gaseous Si(OtBu)2, name: bis(tert-butoxo)silicon
functional: G0W0@ωB97X-D3(BJ)//ωB97X-D3(BJ)
remark: not checked against measurements
binding energy of occupied level 18 counted down from the HOMO, degenerate levels counted once: 22.5 eV
binding energy of occupied level 19 counted down from the HOMO, degenerate levels counted once: 25.1 eV
binding energy of occupied level 20 counted down from the HOMO, degenerate levels counted once: 30.7 eV